{"formula": "tetragonal Cu2Ag5", "sg": "I4/mmm, tetragonal", "xc": "DFT-r2SCAN", "shortest Cu–Cu distance [Å]": 2.46, "NN Cu–Ag separation [Å]": 2.69, "shortest Ag–Ag distance [Å]": 2.87}